Computed values

formula; space group; case; theory; remark; highest optical phonon frequency at Γ [cm-1]
Cd2Zn3Te5; I-4m2, no. 119; +1.2% shear strain between [100] and [001]; r2SCAN; without LO-TO splitting; 189
RbCdP; P-6m2, no. 187; -; LDA; without LO-TO splitting; 301
TiAu2; I4/mmm, no. 139; -; HSE06; without LO-TO splitting; 222
Ti4N3; Cmmm, no. 65; -; MACE-MPA-0 (machine-learned potential); without LO-TO splitting; 598
Pt2IBr3; P1, no. 1; -3% biaxial strain in the (001) plane; r2SCAN; without LO-TO splitting; 240
Ag2ScSn; P4/mmm, no. 123; -; PET-OMat-S (machine-learned potential); without LO-TO splitting; 210
L12 Ni3Pd; -; -; HSE06; without LO-TO splitting; 240
Ta2W2Al; I4/mmm, no. 139; -; PBEsol; without LO-TO splitting; 318
Hf2Nb2CN; Cmmm, no. 65; -; PBEsol; without LO-TO splitting; 669
WVS3Se; P3m1; -; rVV10; without LO-TO splitting; 398
Li2GeMoN4; I-4, no. 82; +2% biaxial strain in the (001) plane, other dimensions held; PBEsol; without LO-TO splitting; 904
V4CrMo3; Fmmm, no. 69; -; HISS; without LO-TO splitting; 347
CuPt2NiAl4; Cmmm; -; PBEsol; without LO-TO splitting; 371
CdHgS2; P3m1, no. 156; -; PET-OMAD-S (machine-learned potential); without LO-TO splitting; 290
OsGa2; I4/mmm, no. 139; -; r2SCAN; without LO-TO splitting; 271
ScInN2; R3m; -; PBEsol; without LO-TO splitting; 587